Simulation summary

gaseous ZrCl(OH), name: chloro(hydroxo)zirconium / G0W0@ωB97X-D3(BJ)//ωB97X-D3(BJ) (remark: not checked against measurements; a ground state's spin is unsure) / binding energy of occupied level 1 (counted from the highest, with levels of like energy grouped) 7.0 eV / binding energy of occupied level 2 (counted from the highest, with levels of like energy grouped) 7.3 eV / binding energy of occupied level 3 (counted from the highest, with levels of like energy grouped) 11.5 eV / binding energy of occupied level 4 (counted from the highest, with levels of like energy grouped) 12.1 eV / binding energy of occupied level 5 (counted from the highest, with levels of like energy grouped) 12.5 eV / binding energy of occupied level 6 (counted from the highest, with levels of like energy grouped) 17.0 eV
gaseous Hf(NH2)(NMe2)3, name: amidotris(dimethylamido)hafnium / G0W0@ωB97X-D3(BJ)//ωB97X-D3(BJ) (remark: not checked against measurements) / binding energy of occupied level 1 (counted from the highest, with levels of like energy grouped) 7.9 eV / binding energy of occupied level 2 (counted from the highest, with levels of like energy grouped) 8.1 eV / binding energy of occupied level 3 (counted from the highest, with levels of like energy grouped) 8.3 eV / binding energy of occupied level 4 (counted from the highest, with levels of like energy grouped) 9.1 eV / binding energy of occupied level 5 (counted from the highest, with levels of like energy grouped) 11.0 eV / binding energy of occupied level 6 (counted from the highest, with levels of like energy grouped) 12.4 eV
gaseous Pt(CO)4, name: tetracarbonylplatinum / G0W0@ωB97X-D3(BJ)//ωB97X-D3(BJ) (remark: not checked against measurements) / binding energy of occupied level 1 (counted from the highest, with levels of like energy grouped) 9.1 eV / binding energy of occupied level 2 (counted from the highest, with levels of like energy grouped) 11.3 eV / binding energy of occupied level 3 (counted from the highest, with levels of like energy grouped) 16.3 eV / binding energy of occupied level 4 (counted from the highest, with levels of like energy grouped) 17.2 eV / binding energy of occupied level 5 (counted from the highest, with levels of like energy grouped) 19.3 eV / binding energy of occupied level 6 (counted from the highest, with levels of like energy grouped) 19.7 eV
gaseous OtBu, name: tert-butoxyl radical / G0W0@ωB97X-D3(BJ)//ωB97X-D3(BJ) (remark: not checked against measurements) / binding energy of occupied level 1 (counted from the highest, with levels of like energy grouped) 10.2 eV / binding energy of occupied level 2 (counted from the highest, with levels of like energy grouped) 10.8 eV / binding energy of occupied level 3 (counted from the highest, with levels of like energy grouped) 11.5 eV / binding energy of occupied level 4 (counted from the highest, with levels of like energy grouped) 12.5 eV / binding energy of occupied level 5 (counted from the highest, with levels of like energy grouped) 13.0 eV / binding energy of occupied level 6 (counted from the highest, with levels of like energy grouped) 13.2 eV
gaseous ZnH(NH2), name: amidohydridozinc / G0W0@ωB97X-D3(BJ)//ωB97X-D3(BJ) / binding energy of occupied level 1 (counted from the highest, with levels of like energy grouped) 9.3 eV
gaseous AsH2Me, name: methylarsine / G0W0@ωB97X-D3(BJ)//ωB97X-D3(BJ) / binding energy of occupied level 1 (counted from the highest, with levels of like energy grouped) 9.7 eV / binding energy of occupied level 2 (counted from the highest, with levels of like energy grouped) 12.0 eV / binding energy of occupied level 3 (counted from the highest, with levels of like energy grouped) 12.5 eV / binding energy of occupied level 4 (counted from the highest, with levels of like energy grouped) 14.8 eV / binding energy of occupied level 5 (counted from the highest, with levels of like energy grouped) 19.5 eV
gaseous CoCl2(AsH3), name: (arsine)dichlorocobalt / G0W0@ωB97X-D3(BJ)//ωB97X-D3(BJ) (remark: not checked against measurements) / binding energy of occupied level 1 (counted from the highest, with levels of like energy grouped) 10.0 eV / binding energy of occupied level 2 (counted from the highest, with levels of like energy grouped) 10.0 eV / binding energy of occupied level 3 (counted from the highest, with levels of like energy grouped) 10.6 eV / binding energy of occupied level 4 (counted from the highest, with levels of like energy grouped) 10.6 eV / binding energy of occupied level 5 (counted from the highest, with levels of like energy grouped) 10.7 eV / binding energy of occupied level 6 (counted from the highest, with levels of like energy grouped) 11.1 eV
gaseous POCl3, name: phosphoryl chloride / G0W0@ωB97X-D3(BJ)//ωB97X-D3(BJ) / binding energy of occupied level 1 (counted from the highest, with levels of like energy grouped) 12.0 eV / binding energy of occupied level 2 (counted from the highest, with levels of like energy grouped) 12.5 eV / binding energy of occupied level 3 (counted from the highest, with levels of like energy grouped) 13.1 eV / binding energy of occupied level 4 (counted from the highest, with levels of like energy grouped) 13.6 eV / binding energy of occupied level 5 (counted from the highest, with levels of like energy grouped) 13.9 eV / binding energy of occupied level 6 (counted from the highest, with levels of like energy grouped) 15.4 eV
gaseous PtCl2(tmeda), name: dichloro(tetramethylethylenediamine)platinum / G0W0@ωB97X-D3(BJ)//ωB97X-D3(BJ) (remark: not checked against measurements) / binding energy of occupied level 1 (counted from the highest, with levels of like energy grouped) 8.0 eV / binding energy of occupied level 2 (counted from the highest, with levels of like energy grouped) 8.2 eV / binding energy of occupied level 3 (counted from the highest, with levels of like energy grouped) 8.3 eV / binding energy of occupied level 4 (counted from the highest, with levels of like energy grouped) 9.2 eV / binding energy of occupied level 5 (counted from the highest, with levels of like energy grouped) 10.4 eV / binding energy of occupied level 6 (counted from the highest, with levels of like energy grouped) 10.5 eV
gaseous GeMe3Br, name: bromotrimethylgermane / G0W0@ωB97X-D3(BJ)//ωB97X-D3(BJ) / binding energy of occupied level 1 (counted from the highest, with levels of like energy grouped) 10.1 eV / binding energy of occupied level 2 (counted from the highest, with levels of like energy grouped) 11.3 eV / binding energy of occupied level 3 (counted from the highest, with levels of like energy grouped) 11.4 eV / binding energy of occupied level 4 (counted from the highest, with levels of like energy grouped) 14.3 eV / binding energy of occupied level 5 (counted from the highest, with levels of like energy grouped) 14.8 eV / binding energy of occupied level 6 (counted from the highest, with levels of like energy grouped) 16.5 eV
gaseous GaMeEt, name: ethyl(methyl)gallium / G0W0@ωB97X-D3(BJ)//ωB97X-D3(BJ) (remark: not checked against measurements) / binding energy of occupied level 1 (counted from the highest, with levels of like energy grouped) 7.0 eV / binding energy of occupied level 2 (counted from the highest, with levels of like energy grouped) 9.2 eV / binding energy of occupied level 3 (counted from the highest, with levels of like energy grouped) 9.8 eV / binding energy of occupied level 4 (counted from the highest, with levels of like energy grouped) 12.5 eV / binding energy of occupied level 5 (counted from the highest, with levels of like energy grouped) 12.7 eV / binding energy of occupied level 6 (counted from the highest, with levels of like energy grouped) 13.0 eV
gaseous Ni(OH)(Me-amd), name: (N,N'-dimethylacetamidinato)(hydroxo)nickel / G0W0@ωB97X-D3(BJ)//ωB97X-D3(BJ) (remark: not checked against measurements) / binding energy of occupied level 1 (counted from the highest, with levels of like energy grouped) 8.0 eV / binding energy of occupied level 2 (counted from the highest, with levels of like energy grouped) 9.1 eV / binding energy of occupied level 3 (counted from the highest, with levels of like energy grouped) 10.0 eV / binding energy of occupied level 4 (counted from the highest, with levels of like energy grouped) 10.1 eV / binding energy of occupied level 5 (counted from the highest, with levels of like energy grouped) 10.2 eV / binding energy of occupied level 6 (counted from the highest, with levels of like energy grouped) 10.3 eV
gaseous Ru(cod)(CO)2, name: dicarbonyl(1,5-cyclooctadiene)ruthenium / G0W0@ωB97X-D3(BJ)//ωB97X-D3(BJ) (remark: not checked against measurements) / binding energy of occupied level 1 (counted from the highest, with levels of like energy grouped) 7.4 eV / binding energy of occupied level 2 (counted from the highest, with levels of like energy grouped) 7.5 eV / binding energy of occupied level 3 (counted from the highest, with levels of like energy grouped) 8.2 eV / binding energy of occupied level 4 (counted from the highest, with levels of like energy grouped) 8.7 eV / binding energy of occupied level 5 (counted from the highest, with levels of like energy grouped) 9.6 eV / binding energy of occupied level 6 (counted from the highest, with levels of like energy grouped) 10.2 eV
gaseous W(CO)4(PMe3), name: tetracarbonyl(trimethylphosphine)tungsten / G0W0@ωB97X-D3(BJ)//ωB97X-D3(BJ) (remark: not checked against measurements) / binding energy of occupied level 1 (counted from the highest, with levels of like energy grouped) 7.2 eV / binding energy of occupied level 2 (counted from the highest, with levels of like energy grouped) 7.4 eV / binding energy of occupied level 3 (counted from the highest, with levels of like energy grouped) 10.3 eV / binding energy of occupied level 4 (counted from the highest, with levels of like energy grouped) 12.5 eV / binding energy of occupied level 5 (counted from the highest, with levels of like energy grouped) 13.3 eV / binding energy of occupied level 6 (counted from the highest, with levels of like energy grouped) 13.8 eV
gaseous SiMe2(OMe)2, name: dimethoxydimethylsilane / G0W0@ωB97X-D3(BJ)//ωB97X-D3(BJ) / binding energy of occupied level 1 (counted from the highest, with levels of like energy grouped) 10.5 eV / binding energy of occupied level 2 (counted from the highest, with levels of like energy grouped) 10.9 eV / binding energy of occupied level 3 (counted from the highest, with levels of like energy grouped) 12.0 eV / binding energy of occupied level 4 (counted from the highest, with levels of like energy grouped) 12.1 eV / binding energy of occupied level 5 (counted from the highest, with levels of like energy grouped) 13.1 eV / binding energy of occupied level 6 (counted from the highest, with levels of like energy grouped) 13.9 eV
gaseous PdO, name: palladium monoxide / G0W0@ωB97X-D3(BJ)//ωB97X-D3(BJ) (remark: not checked against measurements) / binding energy of occupied level 1 (counted from the highest, with levels of like energy grouped) 8.7 eV / binding energy of occupied level 2 (counted from the highest, with levels of like energy grouped) 9.3 eV / binding energy of occupied level 3 (counted from the highest, with levels of like energy grouped) 9.5 eV / binding energy of occupied level 4 (counted from the highest, with levels of like energy grouped) 10.1 eV / binding energy of occupied level 5 (counted from the highest, with levels of like energy grouped) 10.7 eV / binding energy of occupied level 6 (counted from the highest, with levels of like energy grouped) 10.8 eV